Crystal & Symmetry & Theory & Result \\
\hline
Rb3YTeO6 & R-3c & PBEsol & crystal density 4.73 g/cc; energy above the convex hull of competing phases 19 meV atom⁻¹ \\
ordered Hf0.75Zr0.25O2 & C2/c & r²SCAN & crystal density 7.41 g/cc; energy above the convex hull of competing phases 37 meV atom⁻¹; E_coh 7.71 eV per atom \\
Co3Cu4 & I4/mmm & r²SCAN & crystal density 9.13 g/cc; energy above the convex hull of competing phases 53 meV atom⁻¹; E_coh 4.20 eV per atom; D(EF) 0.47 per eV per atom \\
ZnCu2Pt & P4/mmm & r²SCAN & crystal density 12.50 g/cc; energy above the convex hull of competing phases -17 meV atom⁻¹; E_coh 4.07 eV per atom; D(EF) 0.19 per eV per atom \\
Ti2Al5Ge & Cmmm & PBEsol & crystal density 4.08 g/cc; energy above the convex hull of competing phases -7 meV atom⁻¹; D(EF) 0.28 per eV per atom \\
Ir2Y & P63/mmc & r²SCAN & crystal density 14.72 g/cc; E_coh 6.98 eV per atom; D(EF) 0.227 per eV per atom \\
NiSc & Pm-3m & r²SCAN & crystal density 5.53 g/cc; energy above the convex hull of competing phases -47 meV atom⁻¹; E_coh 4.79 eV per atom; D(EF) 0.65 per eV per atom \\
MoNbBi3O8Cl4 & P21/m & r2SCAN+rVV10 & crystal density 6.20 g/cc; energy above the convex hull of competing phases 36 meV atom⁻¹; E_coh 4.72 eV per atom \\
SnCdAs4 & Pnma & r2SCAN+rVV10 & crystal density 5.35 g/cc; energy above the convex hull of competing phases 161 meV atom⁻¹; E_coh 2.80 eV per atom \\
Ba4Hf2C2O7 & P4/mmm & r²SCAN & crystal density 6.62 g/cc; E_coh 6.51 eV per atom \\
Pb2BaF6 & I4/mmm & r2SCAN+U & crystal density 6.79 g/cc; energy above the convex hull of competing phases 6 meV atom⁻¹ \\
MgWN2 & P21/m & r2SCAN+rVV10 & crystal density 9.88 g/cc; energy above the convex hull of competing phases 244 meV atom⁻¹; E_coh 5.85 eV per atom; D(EF) 0.24 per eV per atom \\